Task: estimate the transition-state theory on r²SCAN+rVV10 result for the etch step *NbOF2 + *F → NbOF3(g) (the Nb is an adatom, and takes F from the terrace) on Nb(110) at a terrace loading of 3.3 F/nm² (1.23 nm² cell) (remark: not checked against measurements; its electronic state is in doubt; the products lie above the transition state).
Answer: log10 of the rate constant of crossing the barrier in s⁻¹ (25 °C) 1.5, log10 of the rate constant of crossing the barrier in s⁻¹ (250 °C) 6.3 and log10 of the rate constant of crossing the barrier in s⁻¹ (600 °C) 8.9

Task: estimate the HSE06-D3//r²SCAN+rVV10 result for AlMe3 adsorbed on Si(111), with one F on each top Si atom (coverage 0.87 per nm², intact) (remark: not checked against measurements; an idealized termination; counts from the monomer, though the vapour can be largely dimers).
Answer: adsorption energy (negative if bound) -0.43 eV

Task: estimate the DFT (r2SCAN) result for low-density a-InGaZnO4 (5.24 g/cm³) with interstitial F (charge -1, as a fluoride ion, with F bonded to Ga at 2.18 Å, In at 2.20 Å, In at 2.33 Å) (remark: a learned potential made the glass).
Answer: highest harmonic wavenumber of the defect's atoms, with the host held 391 cm-1 and Bader charge of that F -0.82 e

Q: What does ωB97M-V/SMD//B3LYP-D4 give for aqueous Si-F bond hydrolysis in the fluorinated SiO2 cluster model Si(OSiH3)3-F with H3PO4 assistance (3 further explicit waters, etchant at 1 mol/L, associative path) (remark: this method missed its lab check; in ωB97M-V/SMD it lies below a neighboring minimum, so is no barrier from that side)?
A: The Gibbs energy of the second transition state relative to the separated reactants (H transfer, 25 °C) is 57.1 kJ/mol.

Task: estimate the r²SCAN+rVV10 result for wurtzite Al0.67Sc0.33N alloyed with Ga at 8.33% of the cation sites ((0001) film at -3% biaxial strain, one quasi-random Al28Sc16Ga4N48 cell).
Answer: density 3.721 g/cm³, effective polar phonon frequency (perpendicular to c) 628 cm-1 and effective polar phonon frequency (along c) 551 cm-1

Q: What does DFT (r2SCAN) give for orthorhombic Pca2_1 ZrO2:La (6.25% of cation sites) with compensating vacancies on 1.56% and additional uncompensated vacancies on 1.56% of the O sites (stress-free, one quasi-random Zr30La2O62 cell, uniform polarization reversal with the polar and spacer layers swapping roles) (remark: not checked against measurements)?
A: The switching barrier is 42.2 meV per formula unit, the energy of the reversed state relative to the start, with the dopants left in place is 29.0 meV per formula unit and the spontaneous polarization (half the charge switched along c) is 43.4 μC/cm².

Task: estimate the RPBE//r²SCAN+rVV10 result for the reaction HF(g) → HF(surface, split or whole) on initially clean bixbyite Y2O3(111) after adsorption of 1.5 HF/nm² (1.94 nm² cell) (remark: not checked against measurements).
Answer: mean reaction energy (from zero up to this coverage) -2.41 eV and mean reaction energy (from 0.5 per nm² up to this coverage) -2.38 eV

Q: What does B3LYP-D4/C-PCM give for the first transition state in the aqueous cleavage of the Si-N bond of Si(OH)3-NH2 (a cluster model of silicon nitride) by NH2OH (by its O) (3 further explicit waters, etchant at 1 mol/L, associative path; at this point: Si-O forms)?
A: The Si-N distance (bond to the leaving group) is 1.903 Å, the magnitude of the imaginary frequency is 147 cm-1, the Si-O distance (forming bond) is 2.354 Å and the angle between the forming bond and the bond to the leaving group is 172 degrees.

Task: estimate the r²SCAN-D4//ωB97X-D3(BJ) result for SiFClI → SiFI + Cl (gas phase) (remark: not checked against measurements).
Answer: bond dissociation energy at 0 K 3.14 eV

Q: What does ωB97X-D3(BJ) give for gaseous RhF5⁻ (doublet, anion of: rhodium pentafluoride)?
A: The Hirshfeld charge on the Rh atom is 0.73 e, the least positive Hirshfeld charge on one F atom is -0.36 e, the most positive Hirshfeld charge on one F atom is -0.29 e, the Hirshfeld spin population on the Rh atom is 0.76, the lowest Hirshfeld spin population on one F atom is -0.03 and the highest Hirshfeld spin population on one F atom is 0.07.

Q: What does PBE0-D3(BJ) give for the gas-phase reaction In(NMe2)3 + H2O → In(NMe2)2(OH) + HNMe2 (remark: not checked against measurements)?
A: The reaction enthalpy at 298 K is -25.6 kJ/mol and the reaction entropy at 298 K and 1 bar is 39 J/(mol K).

Q: What does HSE06 (partly with r²SCAN force constants) + T-matrix and Boltzmann transport give for interstitial Zn in 4H-SiC [P63mc] (4H polytype, charge +2, no free-carrier scattering, 1e20 defects/cm³, 300 K, relaxation-time approximation) (remark: the same calculation in r2SCAN missed its lab check on dopants that give free carriers; the defect's scattering is probably a little low)?
A: The phonon frequency (below which 50% of the heat is carried) is 2.4 THz and the phonon mean free path (below which 50% of the heat is carried) is 1800 nm.

Q: What does DD-r²SCAN give for a N–H defect pair (N(O)–H(i)) in monoclinic hafnia [P2_1/c] (on the O site with 3 Hf neighbours at a mean 2.08 Å, net spin 1 μB at charge +1 and 0 μB at charge 0) (remark: one charge is never the lowest (negative U); the host also self-traps holes; such barriers missed their lab check, and real ones can be far lower)?
A: The Marcus capture barrier (hole capture at charge 0) is 0.02 eV.

Task: estimate the r²SCAN+rVV10//rev-vdW-DF2 result for the reaction Ni(dmap)2* → Ni(dmap)* + dmap* on Ni(111) (dmap: 1-dimethylamino-2-propoxide) (remark: the same calculation in rev-vdW-DF2 missed its lab check; DFT didn't follow the whole path).
Answer: activation barrier from the adsorbed reactant 0.71 eV and energy of the transition state relative to the gas-phase reactant -2.27 eV

Task: estimate the ωB97M-V//PBE0-D3(BJ) result for the gas-phase reaction Ti(CF3)(OMe)3 → Ti(CF3)(OMe)2 + OMe (remark: not checked against measurements; unsure, as CCSD(T) disagrees; a species has a lower, rearranged form).
Answer: bond dissociation enthalpy at 298 K 382.4 kJ/mol, Gibbs energy of reaction at 298 K and 1 bar 330 kJ/mol, Gibbs energy of reaction at 500 K and 1 bar 291 kJ/mol and Gibbs energy of reaction at 700 K and 1 bar 251 kJ/mol

Q: What does rev-vdW-DF2 give for the band of the bend of NH bonded to two Si (the 2nd highest in wavenumber of 4 such; one mode per cell) at the reacting site after the step N-H* + Si(nPr)Cl3 → N-Si(nPr)Cl2* + HCl on β-Si3N4(0001) with 6.0 NH2 and 6.0 NH per nm² (1.5 nm² cell) (remark: not checked against measurements; the product may have lower forms)?
A: The infrared intensity (per cell, field normal to the surface) is 1.1 km/mol.

Q: What does HSE06 on r²SCAN geometries give for an O atom (bonded to 1 In, 1 Ga and 1 Zn; to 2 Ga and 1 Zn without the defect; 2.63 Å from the defect) at interstitial H (charge -1; as H on metal; nearest metals Zn at 1.7 Å, Ga at 1.9 Å, Zn at 2.6 Å, Ga at 2.9 Å and In at 3.0 Å) in amorphous InGaZnO_x (In/Ga/Zn molar ratio 1/2/1) (remark: such values missed their lab check; a learned potential made the glass; usually not the lowest form at this charge; includes a lasting rearrangement of the glass)?
A: The quadrupole coupling C_Q of ¹⁷O is -4.14 MHz.

Task: estimate the TASK on r²SCAN geometries result for heavily gallium-doped 3C-SiC (F-43m) with 0.926% carbon-site substitution (4.5×10²⁰ cm⁻³) (periodic array of neutral dopants, at the undoped r2SCAN lattice, no spin-orbit coupling) (remark: not checked against measurements).
Answer: calculated mean energy of the minority-spin Ga p level in the gap (above the valence band edge) 1.15 eV, calculated bottom of the minority-spin Ga p level in the gap (above the valence band edge) 1.11 eV, calculated top of the minority-spin Ga p level in the gap (above the valence band edge) 1.20 eV, filling of the minority-spin Ga p level in the gap 67 % and share on Ga of the minority-spin Ga p level in the gap 30 %

Q: What does one-shot HSE06 on r²SCAN+rVV10 orbitals and geometries give for a substrate-free film of 10 cation layers cut parallel to (11-20) from a wurtzite-type ZnO crystal (P63mc) (in-plane lattice relaxed, with areas as cut, bare) (remark: not checked against measurements)?
A: The surface energy (mean of both faces) is 1.0 J/m² and the energy relative to the bulk wurtzite (P63mc) phase is 187.1 meV per cation.

Task: estimate the r²SCAN+rVV10//rev-vdW-DF2 result for the reaction Ti(CH3CH(CH3)O)4(g) + 2 SiH4(g) → TiSi2(s) + 4 CH3C(CH3)O(g) + 6 H2(g) (remark: this method missed its lab check, putting depositions too far uphill).
Answer: electronic reaction energy 5.82 eV, reaction free energy with each gas at 1 bar (200 °C) 0.33 eV, reaction free energy with each gas at 1 bar (300 °C) -0.65 eV and reaction free energy with each gas at 1 bar (400 °C) -1.63 eV

Q: What does ωB97X-D3(BJ) give for gaseous W(CO)4(PF3) (name: tetracarbonyl(trifluorophosphine)tungsten)?
A: The shortest W-C distance (center to ligand) is 1.943 Å, the longest W-C distance (center to ligand) is 2.062 Å, the W-P distance is 2.343 Å, the smallest C-W-C angle is 89 degrees, the largest C-W-C angle is 178 degrees and the smallest C-W-P angle is 86 degrees.

Task: estimate the ωB97M-V//ωB97X-D3(BJ) result for the gas-phase dissociative electron attachment e⁻ + n-C4H10 → nBu⁻ + H (parent molecule: butane) (remark: not checked against measurements).
Answer: thermochemical threshold energy at 0 K 4.31 eV

Q: What does scalar-relativistic r²SCAN give for an isolated pair of neutral As atoms (lowest electronic state found, spin-unrestricted)?
A: The net number of unpaired spins (1.2 Å apart) is 0.00, the net number of unpaired spins (1.3 Å apart) is 0.00, the net number of unpaired spins (1.4 Å apart) is 0.00, the net number of unpaired spins (1.5 Å apart) is 0.00, the net number of unpaired spins (1.6 Å apart) is 0.00 and the net number of unpaired spins (1.8 Å apart) is 0.00.

Q: What does r²SCAN+rVV10 give for layered hexagonal (held flat) AlN with Zn on 4.17% of the cation sites and Ta on 2.08% of the cation sites (stress-free, one quasi-random Al45Zn2TaN48 cell)?
A: The mean Bader charge of Al is 2.53 e, the mean Bader charge of Zn is 1.16 e, the mean Bader charge of Ta is 2.57 e and the mean Bader charge of N is -2.47 e.

Task: estimate the r²SCAN+rVV10 result for a top Zr atom (originally bonded to 6 F) carrying 3 hfac (the surface has 3 F fewer) on β-ZrF4(-111) slab (1.80 nm² cell) (remark: a state may be metastable).
Answer: Bader charge of the Zr atom 2.82 e, total Bader charge of the ligands -2.00 e, outward displacement of the Zr atom 1.29 Å, length of the Zr atom's shortest bond to the surface 2.10 Å and number of the Zr atom's remaining bonds to the surface 3

Task: estimate the rev-vdW-DF2 result for a 4-atom Cu cluster on bare hexagonal La2O3(0001) (unreacted with the surface) (remark: the same calculation in r2SCAN+rVV10 missed its lab check).
Answer: energy of the heaped or upright form less the flat-lying form 0.20 eV

Task: estimate the RPBE on rescaled r²SCAN geometries result for a freestanding (110) thin film (t = 1.77 nm) of copper [Fm-3m] (14 atomic layers, 300 K, current along [001]) (remark: not checked against measurements).
Answer: ballistic conductance per width 21.4 G₀/nm, ballistic conductance per cross-sectional area 0.912 ×10¹⁵ S/m², ratio to the bulk's ballistic conductance per area 0.867 and ratio to the bulk's conductivity (at the same constant relaxation time) 0.758

Q: What does transition-state theory on HSE06-D3(BJ)//r²SCAN+rVV10 give for the reaction C4H12NSi* + H2 → C4H13NSi + H* at a full inhibitor layer of bis(dimethylamino)dimethylsilane (bound by SiMe2(NMe2)2 + H* → SiC4H12N* + C2H7N; 2.3 per nm²) on hydroxylated monoclinic ZrO2(-111), with 4.5 bridging OH per nm² (1.33 nm² cell, gas at 10 Pa) (remark: r2SCAN+rVV10 missed its lab check on layers' densities and losses; a higher saddle may lie on the way)?
A: The Arrhenius activation energy of the reaction from the adsorbed state (250 °C) is 1.77 eV, the log10 of the rate constant of the reaction from the adsorbed state in s⁻¹ (250 °C) is -5.5 and the log10 of the reaction probability per collision (250 °C) is -19.6.

Task: estimate the rev-vdW-DF2 result for the band of the antisymmetric Si-O stretch of O bonded to two Si (the higher in wavenumber of 2 such; one mode per cell) at the reacting site after the step O-H* + O-SiMe2(NMe2)* → (O)2SiMe2* + HNMe2 (earlier: SiMe2(NMe2)2 binds at O-H and loses NMe2 as HNMe2) on a-SiO2 (4.1 OH/nm²) (1.5 nm² cell) (remark: one small patch, and a learned potential made the glass; the product may have lower forms).
Answer: mean length of the stretching bonds 1.648 Å

Q: What does ωB97M-V give for the gas-phase reaction Sc(iPr-amd)3 + H2O → Sc(OH)(iPr-amd)2 + HiPr-amd (iPr-amd: N,N'-diisopropylacetamidinato)?
A: The magnitude of the transition state's imaginary frequency is 150 cm-1, the O-H distance in the transition state (breaking bond) is 1.088 Å, the Sc-N distance in the transition state (breaking bond) is 2.919 Å, the N-H distance in the transition state (forming bond) is 1.428 Å and the Sc-O distance in the transition state (forming bond) is 2.203 Å.

Q: What does RPBE on rescaled r²SCAN geometries give for a freestanding (110) thin film (t = 1.21 nm) of rhodium metal [Fm-3m] (9 atomic layers) (remark: functionals differ widely on its moments)?
A: The density of states at the Fermi level is 1.73 states/(eV atom).

Task: estimate the DFT (PBEsol) result for a W adatom on Al(111) (remark: the same calculation in r2SCAN+rVV10 missed its lab check on metal adatoms; functionals disagree on its spin).
Answer: adsorption energy from the free atom (negative if bound) -4.684 eV